Computed values

Formula  Case  Theory  Angle O-Al-O [degrees]
gaseous AlMe2(O2CH)⁺  doublet, cation of: (formato)dimethylaluminium  ωB97X-D3(BJ)  71